polar orthorhombic (Pca21) ZrO2 with Ce on 6.25% of the cation sites, (001) film at +1% biaxial strain, one quasi-random Zr30Ce2O64 cell / r²SCAN+rVV10 / mean atomic charge of Ce from Bader analysis: 2.41 e / mean atomic charge of Zr from Bader analysis: 2.69 e / mean atomic charge of O from Bader analysis: -1.34 e
Ce-doped antipolar orthorhombic Pbca Hf0.5Zr0.5O2 with 6.25% of the cation sites occupied by Ce, in-plane cell vectors of the polar phase's (111) plane scaled by -3% biaxial strain, own orientation of lowest energy, one special quasi-random Hf15Zr15Ce2O64 cell / r²SCAN+rVV10 / mean atomic charge of Ce from Bader analysis: 2.40 e / mean atomic charge of Hf from Bader analysis: 2.72 e / mean atomic charge of Zr from Bader analysis: 2.68 e / mean atomic charge of O from Bader analysis: -1.34 e